1. CuZnAs (P-3m1), (0001) surface, 7.2 Å film: DFT-r2SCAN average nearest-neighbor distance 2.429 Å, separation of the film's two opposite outermost atomic planes 4.634 Å, shortest interatomic distance d$_{min}$ 2.397 Å
2. Ge1 Hf1 Ni1(010) surface (No. 62), 7.7 Å slab: DFT-PBEsol E$_{surf}$ 2.42 J m-2
3. Cu1 Ga2 Te4, slab cut parallel to the (101) plane, ~10 Å thick, indexed on the ordered crystal's axes: DFT (LDA) mean density of states in a window of roughly ±0.2 eV centred on E$_{F}$ 0.553 states/eV per atom
4. Ca2 Mg1 Pd3 Sb4 (No. 115): GAM mean density of states in a window of roughly ±0.4 eV centred on E$_{F}$ 0.382 states/eV per atom